Au1 Ga1 Te2(11-20) surface (P3m1, no. 156), 8.8 Å thin film by LDA → γ_surf 0.18 J/m^2